| Crystal | Symmetry | Case | Method | Remark | Result |
|---|---|---|---|---|---|
| wurtz-stannite AgCd2GaSe4 | Pmn21 | holes | r2SCAN+SOC | The undoped crystal's own electrons and holes change the coefficient by 10 μV/K or more up to 10¹⁸ per cm³ at 900 K, and the second set's often at heavier doping and lower temperature too. Those values hang on the gap, and on giving electrons and holes the same relaxation time. r2SCAN usually makes a gap too narrow. HSE06 gives these bands a gap of 1.46 eV | maximum S²σ/τ at 300 K for abs(S) ≥ 100 μV/K 5.0 ×10¹⁰ W/(m K² s) |
| cubic ordered ZnSe0.75S0.25 | P-43m, #215 | free holes | r2SCAN+SOC | - | peak relaxation-time-normalized power factor at 300 K 8.2 ×10¹⁰ W/(m K² s); peak relaxation-time-normalized power factor at 600 K 31 ×10¹⁰ W/(m K² s); peak relaxation-time-normalized power factor at 900 K 62 ×10¹⁰ W/(m K² s) |
| orthorhombic BaSrSn | Pnma, #62 | free holes | r2SCAN+SOC | The undoped crystal's own electrons and holes change the coefficient by 10 μV/K or more up to 10¹⁹ per cm³ at 600 K and up to 10²⁰ at 900 K, and the second set's often at heavier doping and lower temperature too. Those values, of which some even have their sign reversed, hang on the gap, and on giving electrons and holes the same relaxation time. r2SCAN usually makes a gap too narrow. HSE06 gives these bands a gap of 0.33 eV | peak relaxation-time-normalized power factor at 300 K 6.1 ×10¹⁰ W/(m K² s); peak relaxation-time-normalized power factor at 600 K 11 ×10¹⁰ W/(m K² s); peak relaxation-time-normalized power factor at 900 K 14 ×10¹⁰ W/(m K² s) |
| trigonal SrTaAsO6 | P312, #149 | free holes | HSE06+SOC | The holes are so heavy that they may hop rather than move in bands, which the calculation assumes | peak relaxation-time-normalized power factor at 300 K 15 ×10¹⁰ W/(m K² s); peak relaxation-time-normalized power factor at 600 K 16 ×10¹⁰ W/(m K² s); peak relaxation-time-normalized power factor at 900 K 17 ×10¹⁰ W/(m K² s) |
| Be2SeS | I-42d | holes | HSE06+SOC | - | peak relaxation-time-normalized power factor at 300 K 9.5 ×10¹⁰ W/(m K² s); peak relaxation-time-normalized power factor at 600 K 35 ×10¹⁰ W/(m K² s); peak relaxation-time-normalized power factor at 900 K 68 ×10¹⁰ W/(m K² s) |
| ScAl3N4 | Cm | electrons | r2SCAN+SOC | - | peak relaxation-time-normalized power factor at 300 K 16 ×10¹⁰ W/(m K² s); peak relaxation-time-normalized power factor at 600 K 41 ×10¹⁰ W/(m K² s); peak relaxation-time-normalized power factor at 900 K 58 ×10¹⁰ W/(m K² s) |
| K2Cd2O3 | P21/c | holes | r2SCAN+SOC | The undoped crystal's own electrons and holes change the coefficient by 10 μV/K or more up to 10¹⁸ per cm³ at 900 K, and the second set's often at heavier doping and lower temperature too. Those values hang on the gap, and on giving electrons and holes the same relaxation time. r2SCAN usually makes a gap too narrow. HSE06 gives these bands a gap of 1.93 eV | peak relaxation-time-normalized power factor at 300 K 11 ×10¹⁰ W/(m K² s); peak relaxation-time-normalized power factor at 600 K 20 ×10¹⁰ W/(m K² s); peak relaxation-time-normalized power factor at 900 K 23 ×10¹⁰ W/(m K² s) |
| monoclinic ScMo2O7F | P2/c, #13 | electrons as charge carriers | r2SCAN+SOC | - | peak relaxation-time-normalized power factor at 300 K 9.0 ×10¹⁰ W/(m K² s); peak relaxation-time-normalized power factor at 600 K 16 ×10¹⁰ W/(m K² s); peak relaxation-time-normalized power factor at 900 K 22 ×10¹⁰ W/(m K² s) |